Crystal; Symmetry; Case; Method; Result
Al5WO9; P-3; partner: Ni(111); r²SCAN+rVV10; DFT (r2SCAN+rVV10) work of adhesion to the nickel (111) surface 1.66 J m-2
ScAlO3 perovskite; -; partner: Ni(111); r²SCAN+rVV10; "DFT (r2SCAN+rVV10) work of adhesion to the nickel (111) surface 1.29 J m-2; r2SCAN+rVV10 wetting ratio with Ni(111) 0.26; r2SCAN+rVV10 interfacial energy with Ni(111) 3.46 J m-2"